Computed values

| crystal | symmetry | system | functional | result | experiment |
|---|---|---|---|---|---|
| hexagonal Cs₂KNi₃O₆ | P6/mmm | - | r²SCAN+U | bulk modulus 37 GPa | - |
| Si3N4 | P63/m | temperature: 300 | r2SCAN meta-GGA | lattice thermal conductivity along c at 300 K by the Boltzmann equation in r2SCAN 263.98 W/(m K) | Si3N4 (β, P63/m): thermal conductivity = 180 W/(m K) (single crystal, along c, single grain within a sintered ceramic, thermoreflectance microscopy) |